Calculated properties

compound	symmetry	case	method	remark	result	experimental value
YSc5AlN7	Cm	neutral Y-on-Sc antisite (site 4 of 5), 28-atom cell	r²SCAN	-	mean outward shift of the defect site's first shell of neighbours 0.069 Å; largest shift of a host atom 0.085 Å	-
Sc3GeTe2	#70	(001) slab, film thickness 12.0 Å	HSE	doubtful: it includes the strain energy of another functional's geometry	surface energy 1.40 J/m2	-
NbAu2	Cmcm	(001) surface, 7.2 Å film	DFT-LDA	doubtful: it includes the strain energy of another functional's geometry	surface energy 1.62 J/m2	-
NiAuSn4	#123	-	GGA-PBEsol	-	lowest optical phonon at the zone centre (negative if imaginary) 59.02 cm⁻¹	-
MgCu2Se2	R-3m	-	r²SCAN	-	calculated band gap 0.76 eV	-
ErRu2Si2	#139	(100) slab, film thickness 6.2 Å	GGA-PBEsol	-	mean distance to the nearest neighbour 2.488 Å; distance between the film's outermost nuclei 4.140 Å; shortest distance between two atoms 2.309 Å	-
M-type gadolinium tantalate	#15	substitutional Rh on the Ta site (Rh_Ta), 1 out of 4	HSE	doubtful: it includes the strain energy of another functional's geometry	substitution energy 9.93 eV	-
Pu2O2S	P-3m1	neutral O vacancy, 30-atom cell	r²SCAN	-	calculated gap between filled and empty levels 0.000 eV	-
SrFeRuO6	P312	-	GGA-PBEsol	doubtful	bulk modulus 107 GPa	-
rutile SnO2	P42/mnm	Pd substituting for Sn, 6.25% Pd	r2SCAN+D3(BJ)-ATM	-	calculated widest gap near the Fermi level 1.960 eV; calculated gap between filled and empty levels 1.960 eV	undoped SnO2 (rutile, P42/mnm): band gap 3.7 eV (0 K)
Y3MnAl3Si2	#189	(10-10) slab, film thickness 11.8 Å	r²SCAN	not the ground state; doubtful: it includes the strain energy of another functional's geometry	surface energy 1.37 J/m2	-
MgCuPI	Pmm2	neutral Cu-on-P antisite, 32-atom cell	GGA-PBEsol	-	mean outward shift of the defect site's first shell of neighbours -0.006 Å; largest shift of a host atom 1.392 Å	-
LaRhSn2	#166	substitutional Co on the Rh site (Co_Rh), 1 out of 8	GGA-PBEsol	-	density of states within about 0.4 eV of the Fermi level 0.557 states/eV per atom	-
ordered Hf0.375Ti0.625Si	#6	substitutional Sb on the Si site (Sb_Si) (site 4 of 8), 1 out of 16	r²SCAN	-	density of states within about 0.4 eV of the Fermi level 0.369 states/eV per atom	-
PdTe	R3m	neutral Pd interstitial, 30-atom cell	optB88-vdW	-	density of states within about 0.4 eV of the Fermi level 0.475 states/eV per atom	-
RuPSe	#14	-	r²SCAN	-	volume 16.4 Å³/atom	-